## Pt (space group Fm$\bar{3}$m, no. 225)
revPBE+D3 results
net spin moment: 0.00 Bohr magnetons per atom

## B2 CoTi (space group Pm$\bar{3}$m, no. 221)
r2SCAN+D4 results
net spin moment: 0.45 Bohr magnetons per atom